formula; space group; system; functional; remark; result
Ta₂ScRb₂CsO₈; P-3m1, #164; -; r2SCAN meta-GGA; -; E_form -2.88 eV per atom
DyPo₂; Cmcm, #63; -; r2SCAN meta-GGA; -; atomic volume 33.6 Å³/atom
SnCuO₃; P-1, #2; -; r2SCAN meta-GGA; -; atomic volume 11.7 Å³/atom
KCaMoF5; Pmmm; -; r2SCAN+U; -; "maximum local magnetic moment 2.09 μ_B; μ_0M_s 0.00 T; energy advantage of parallel spin alignment over the best alternative arrangement -54 meV per magnetic atom"
Mn₃SBr₂Cl₃; P1, #1; -; r2SCAN+rVV10; -; "density 3.69 g/cm3; energy above the lowest-energy combination of other phases 94 meV/atom; E_coh 3.54 eV per atom"
FeO; I-4m2; start: HSE06; spin-polarised G0W0@HSE06 (with PBE+U's spin-orbit coupling added); -; "G0W0(HSE06) quasiparticle gap including SOC 1.67 eV; conduction-band-edge exchange splitting ΔEex (G₀W₀/HSE06 + SOC) 0.00 eV; onset of unoccupied d states measured from EC (G0W0+SOC, HSE06 starting point) 1.99 eV"
Au₄Y₃Gd; Im-3m, #229; -; r2SCAN meta-GGA; -; atomic volume 23.2 Å³/atom
CaSiB₂O₆; C2/c, #15; -; DFT (PBE); -; E_form -2.55 eV per atom
VScC₂; P6₃/mmc, #194; -; r2SCAN meta-GGA; -; net magnetic moment μ 0.00 μB per atom
NaZnP; P4/nmm; -; an optimally tuned hybrid (PBE-based); -; "tuned short-range exact-exchange admixture 21.6 %; ⟨r²⟩ − ⟨r⟩² of the Wannier function used for tuning 3.87 Å²"
Ca2PtSn; F-43m; -; DFT (PBE); -; "density 7.34 g/cm3; E_coh 3.77 eV per atom; DOS(EF) 0.00 per eV per atom"
LaCl₃; Pnma, #62; -; r2SCAN meta-GGA; -; net magnetic moment μ 0.00 μB per atom
CoCrB₂; Pmc2₁, #26; -; DFT (PBE); -; net magnetic moment μ 0.00 μB per atom
Cu₂Ni₄CrSi; I4/mmm, #139; -; DFT (PBE); -; "density 8.03 g/cm3; energy above the lowest-energy combination of other phases 131 meV/atom; E_coh 4.45 eV per atom; DOS(EF) 0.79 per eV per atom"
SnNaF₃; R3c, #161; -; HSE06+D3; -; atomic volume 16.5 Å³/atom
Al₂Fe₃Ag₅S₁₀; Pm, #6; -; r2SCAN+rVV10; -; "maximum local magnetic moment 3.42 μ_B; μ_0M_s 0.00 T; energy advantage of parallel spin alignment over the best alternative arrangement -427 meV per magnetic atom"
Mn₂NaF₆; C2, #5; -; r2SCAN+U; -; atomic volume 12.4 Å³/atom
CrKN₂F₄; I-4m2, #119; -; r2SCAN+U; -; calculated min. direct gap 2.37 eV
LaPtSb; P63mc; -; r2SCAN+rVV10; -; E_form -1.29 eV per atom
EuIr3Si2; Imma; -; DFT (PBE); -; "density 13.09 g/cm3; energy above the lowest-energy combination of other phases -33 meV/atom; E_coh 6.36 eV per atom; DOS(EF) 0.96 per eV per atom"
HfB; R-3m, #166; -; DFT (PBE); -; "shear modulus 112 GPa; Young's modulus 276 GPa"
KVO₄B; P-6, #174; -; r2SCAN meta-GGA; -; atomic volume 12.5 Å³/atom
MnU2N2; I4/mmm; -; r2SCAN+rVV10; -; "maximum local magnetic moment 4.19 μ_B; μ_0M_s 0.07 T; magnitude of the spin polarisation of the Fermi-level density of states 27 %; energy advantage of parallel spin alignment over the best alternative arrangement -142 meV per magnetic atom"
FeNaF₄; Cmcm, #63; -; r2SCAN+U; the magnetic order is undecided; net magnetic moment μ 0.83 μB per atom
Li2AlO2F; P-3m1; -; r2SCAN meta-GGA; -; net magnetic moment μ 0.00 μB per atom
AgBiO2; C2/c; -; r2SCAN meta-GGA; -; "density 7.58 g/cm3; energy above the lowest-energy combination of other phases 66 meV/atom; E_coh 3.51 eV per atom"
CdCsAs; P4/nmm, #129; -; HSE06 hybrid DFT; -; calculated min. direct gap 0.89 eV
IrTlO₂; R-3m, #166; -; HSE06+D3; -; calculated bandgap energy 0.27 eV
BaFeN2; Cmce; -; r2SCAN meta-GGA; -; net magnetic moment μ 0.00 μB per atom
Cr₂O₃F; Pmc2₁, #26; -; PBE+U; -; "density 4.24 g/cm3; DOS(EF) 0.09 per eV per atom"
CdLi₄N₂; Immm, #71; -; r2SCAN meta-GGA; -; "density 2.82 g/cm3; E_coh 2.73 eV per atom"
NiPr₂O₄; P4₂/ncm, #138; -; r2SCAN+U; 4f moments left out; "maximum local magnetic moment 1.61 μ_B; μ_0M_s 0.00 T; energy advantage of parallel spin alignment over the best alternative arrangement -121 meV per magnetic atom"